Calculated properties

r2SCAN gives NaBiHf₂O₆ (R3, rhombohedral) (+1% [112̄0] uniaxial strain) (remark: without LO-TO splitting) a highest phonon wavenumber at q = 0 (without LO–TO splitting) of 795 1/cm.